(010)-oriented Sr$_{3}$GeO surface (Pnma); r2SCAN+rVV10 (remark: may be polar); surface energy σ 1.0 J m⁻²
(001)-oriented TaBeGa surface (C2/m); r²SCAN; surface energy σ 2.2 J m⁻²
(02$\bar{2}$1)-oriented AgPbBr$_{3}$ surface (R3c); r2SCAN+rVV10 (remark: perhaps lowered by a distortion); surface energy σ 0.3 J m⁻²
N2S3O5 (P21/c), (20-1) surface; r2SCAN+rVV10; surface energy σ 0.2 J m⁻²
(111)-oriented Hf$_{3}$Cd$_{3}$O surface (Fd$\bar{3}$m); r2SCAN+rVV10; surface energy σ 1.4 J m⁻²
(10$\bar{1}$)-oriented Sr$_{2}$InGe surface (P2$_{1}$/m); r²SCAN; surface energy σ 0.4 J m⁻²
(081)-oriented Ta$_{3}$Nb$_{2}$B$_{6}$ surface (Cmmm); r²SCAN; surface energy σ 3.2 J m⁻²
(0001)-oriented CaMg$_{2}$Pt$_{3}$ surface (P6/mmm); r²SCAN (remark: perhaps lowered by a distortion); surface energy σ 1.1 J m⁻²
Nd3B2N4 (Immm), (100) surface; r²SCAN; surface energy σ 1.4 J m⁻²
Zr5Sn3C (P63/mcm), (11-20) surface; r2SCAN+rVV10; surface energy σ 1.8 J m⁻²
alacranite (As$_{8}$S$_{9}$) (P2/c), (001)-oriented surface; r2SCAN+rVV10; surface energy σ 0.2 J m⁻²
(0001)-oriented HgSn$_{2}$As$_{2}$ surface (R$\bar{3}$m); r2SCAN+rVV10; surface energy σ 0.3 J m⁻²
Nb3SnC (Cmcm), (001) surface; r²SCAN; surface energy σ 2.1 J m⁻²
(102)-oriented Pt$_{3}$Ga surface (P4/mbm); r²SCAN; surface energy σ 1.8 J m⁻²
(110)-oriented RhGa$_{15}$Ge$_{4}$Sb$_{8}$Te$_{4}$ surface (Cm); r²SCAN; surface energy σ 0.6 J m⁻²
(100)-oriented C$_{12}$N$_{2}$F$_{10}$ surface (C2/c); r2SCAN+rVV10; surface energy σ 0.1 J m⁻²
Pd3Ag2S (P4132), (111) surface, another cut; r²SCAN; surface energy σ 1.0 J m⁻²
(11$\bar{2}$1)-oriented Ti$_{2}$Rh$_{3}$Cu surface (P$\bar{3}$m1); r²SCAN; surface energy σ 2.4 J m⁻²
(001)-oriented LaNi$_{3}$PdGa surface (P2/m), treated as non-magnetic; r²SCAN; surface energy σ 1.5 J m⁻²
(40$\bar{1}$)-oriented La$_{3}$O$_{3}$Se surface (C2/m); r²SCAN; surface energy σ 0.7 J m⁻²
InGaN2 (I-42d), (110) surface; r2SCAN+rVV10; surface energy σ 1.9 J m⁻²
(21$\bar{3}$0)-oriented IrB surface (P$\bar{6}$m2); GGA-PBEsol; surface energy σ 2.4 J m⁻²
(0001)-oriented TlBi$_{2}$O$_{6}$ surface (P$\bar{3}$1m); r²SCAN; surface energy σ 0.2 J m⁻²
(10$\bar{1}$)-oriented Ba$_{2}$YAg$_{5}$S$_{6}$ surface (C2/m); r2SCAN+rVV10; surface energy σ 0.7 J m⁻²
(11$\bar{2}$0)-oriented LaPd$_{6}$As$_{4}$ surface (P$\bar{6}$m2); r²SCAN (remark: perhaps lowered by a distortion); surface energy σ 0.8 J m⁻²
(01$\bar{1}$8)-oriented Hf$_{4}$AuC$_{2}$N surface (R$\bar{3}$m); r²SCAN; surface energy σ 1.6 J m⁻²
(11$\bar{2}$2)-oriented SrSnTeO$_{6}$ surface (P312); r²SCAN; surface energy σ 1.1 J m⁻²
(01$\bar{1}$2)-oriented Al$_{2}$Hf$_{5}$N$_{3}$ surface (R$\bar{3}$m); r²SCAN; surface energy σ 1.8 J m⁻²
(113)-oriented ZrNbAl$_{6}$ surface (P4/mmm); r²SCAN; surface energy σ 1.9 J m⁻²
(100)-oriented MnCo$_{3}$ surface (Fm$\bar{3}$m); r²SCAN; surface energy σ 2.5 J m⁻²
(011)-oriented Gd$_{7}$Ir$_{2}$Te$_{2}$ surface (Imm2); r2SCAN+rVV10; surface energy σ 0.8 J m⁻²
(0001)-oriented Sc$_{3}$C surface (R$\bar{3}$m); r2SCAN+rVV10; surface energy σ 1.2 J m⁻²